Simulation summary

amorphous phase of InGaZnO4 (3 K/ps quench), Zn atom (neighbours O at 1.86, 1.91 and 2.00 Å; nearest metal Ga at 2.82 Å; 1.96 Å from the defect) at an O vacancy (charge +1; the missing O was bonded to 2 In, 1 Ga and 1 Zn; nearest metals Ga at 1.5 Å, Zn at 2.0 Å, In at 2.1 Å, In at 2.6 Å and Zn at 3.3 Å) by HSE06 on r2SCAN geometries (remark: not checked against measurements; a learned potential made the glass; the isotropic part lacks core polarization; this form is never the stable one in HSE06) => zinc-67 isotropic hyperfine constant 101 MHz, zinc-67 principal hyperfine parameter A of smallest magnitude 91.0 MHz, ⁶⁷Zn hyperfine principal value (intermediate in magnitude) 94.0 MHz, principal ⁶⁷Zn HFCC (largest in magnitude) 118 MHz